DFT results

With r²SCAN, we obtain for the (001) facet of BiS2 (C2/m, #12) (thickness t = 22.0 Å) a γ_surf of 0.2 J m-2.

With MACE-MPA-0 (machine-learned potential), we obtain for the (11-20) facet of CuPt-ordered Ga0.5Al0.5As (thickness t = 6.0 Å) a γ_surf of 0.6 J m-2.

Calculations on the (10-10) facet of Co2NiSi6 (P-3m1, #164) (thickness t = 6.5 Å) with LDA (remark: doubtful: it includes the strain energy of another functional's geometry) yield a γ_surf of 2.3 J m-2.

Calculations on the (10-10) facet of wurtzite AlN (thickness t = 10.8 Å) with SCAN (remark: doubtful: it includes the strain energy of another functional's geometry) yield a γ_surf of 2.4 J m-2.

With revPBE+D3(BJ), we obtain for the (001) facet of fcc Au (thickness t = 6.2 Å) a γ_surf of 2.0 J m-2. When Au (fcc, Fm-3m) is measured, the mean surface energy is 1.4 J/m².

Calculations on the (11-20) facet of GeMg2Se3 (P-3m1, #164) (thickness t = 7.9 Å) with rSCAN (remark: doubtful: it includes the strain energy of another functional's geometry) yield a γ_surf of 0.4 J m-2.

Calculations on the (11-20) facet of NTiW (P3m1, #156) (thickness t = 4.5 Å) with GGA-PBEsol yield a γ_surf of 2.9 J m-2.

Calculations on the (001) facet of FO2RbS (P21/m, #11) (thickness t = 6.8 Å) with GGA-PBEsol yield a γ_surf of 0.1 J m-2.